Computed values

| crystal | system | theory | remark | result |
|---|---|---|---|---|
| bare TiN(100) | Mo(CO)6 adsorbed on a full inhibitor layer of trimethoxy(phenyl)silane (bound by SiPh(OMe)3 → SiC8H11O2* + CH3O*; 1.1 per nm²), less one molecule per cell,, 1.78 nm² cell | transition-state theory on rev-vdW-DF2//r2SCAN+rVV10 | not checked against measurements; its electronic state is in doubt; with estimated vibrations | Arrhenius activation energy of molecular desorption (250 °C) 1.44 eV; log10 of the rate constant of molecular desorption in s⁻¹ (150 °C) 1.7; log10 of the rate constant of molecular desorption in s⁻¹ (250 °C) 5.0; log10 of the rate constant of molecular desorption in s⁻¹ (350 °C) 7.2 |
| a-HfO2 (F coverage: 6.7 nm⁻²) | reaction F* + MoO2Cl2 → MoO2FCl2* (bound by one of its O in the place of that F), slab cell with a surface area of 1.19 nm² | optB88-vdW//r2SCAN+rVV10 | not checked against measurements; one patch of a glass that a learned potential made; the slab has a lower form | reaction energy (from the separated reactants to the adsorbed products) -0.84 eV |
| bare Ru(10-10) | reaction RuO4 → RuO3* + O*, 0.92 nm² cell | RPBE//r2SCAN+rVV10 | r2SCAN+rVV10 missed its lab check on barriers; a bond of the adsorbed molecule is much longer than in the gas; a higher saddle may lie on the way; its electronic state is in doubt; other bonds change too; r2SCAN+rVV10's magnetism here may be an artefact | activation barrier (from the adsorbed state) 0.49 eV |
| clean tungsten (110) surface | reaction [C4H9S]* + Mo(MeCp)(CO)2(NO) → MeCp* + [C4H9S]Mo(CO)2(NO) (Mo(MeCp)(CO)2(NO) = dicarbonyl(methylcyclopentadienyl)(nitrosyl)molybdenum) at a full inhibitor layer of butanethiol (bound by BuSH → C4H9S* + ½ H2; 6.1 per nm²), supercell area 1.48 nm², p_gas = 10 Pa | transition-state theory on r2SCAN+rVV10 | not checked against measurements; a structure isn't fully relaxed; an inhibitor lifts off the surface, over an unknown barrier; from a constrained structure, not a true saddle; includes a rearrangement of the surface; other bonds change too; the final products' energy is unknown; the top may be a constrained point on the way into the layer; with estimated vibrations | log10 of the net rate per site in s⁻¹, ignoring competing reactions (150 °C) -57.0; log10 of the net rate per site in s⁻¹, ignoring competing reactions (250 °C) -47.1; log10 of the net rate per site in s⁻¹, ignoring competing reactions (350 °C) -40.3 |
| amorphous SiO2 with 4.1 OH per nm² | tris(cyclopentadienyl)lanthanum adsorbed on a full inhibitor layer of (dimethylamino)trimethylsilane (bound by SiMe3(NMe2) + H* → SiC3H9* + C2H7N; 2.8 per nm²), 1.45 nm² cell, gas at 10 Pa | transition-state theory on rev-vdW-DF2//r2SCAN+rVV10 | not checked against measurements; one patch of a glass that a learned potential made; the slab has a lower form; with estimated vibrations | log10 of the equilibrium fractional coverage by the intact molecule, ignoring reactions (250 °C) -7.4 |
| clean copper (111) surface | reaction Ta(NMe2)5 → Ta(NMe2)4* + NMe2* (Ta(NMe2)5 = pentakis(dimethylamido)tantalum) at a full inhibitor layer of aniline (bound by aniline → C6H6N* + ½ H2; 5.4 per nm²), supercell area 1.48 nm², p_gas = 10 Pa | transition-state theory on r2SCAN+rVV10 | not checked against measurements; a higher saddle may lie on the way; a product has no bond to the surface, and might desorb; a surface atom is drawn up, over an unknown barrier; an unconfirmed saddle; the product can fall back, so it assumes a further step that takes 1 s; with estimated vibrations | log10 of the net rate per site in s⁻¹, ignoring competing reactions (150 °C) -39.7; log10 of the net rate per site in s⁻¹, ignoring competing reactions (250 °C) -35.0; log10 of the net rate per site in s⁻¹, ignoring competing reactions (350 °C) -31.7 |